DFT results

Crystal  Symmetry  Case  Theory  d_NN(C–As) at q = +1 [Å]  d_NN(C–Ge) at q = 0 [Å]  d_NN(C–As) at q = -2 [Å]
orthorhombic AsGeSe  Pnna  Cᵢ defect  DD-RSH-CAM  1.97  1.99  1.99